Q: What does r2SCAN+rVV10 give for C14H14Cl2N4Zn(100) [P21] (terminated by H (out of CH2) over H (out of NH), H, half a layer of C, C, N (out of NH), Cl, CH (out of CH2) and CH3, from the bulk band edges)?
A: The ionization potential (IP) is 5.88 eV.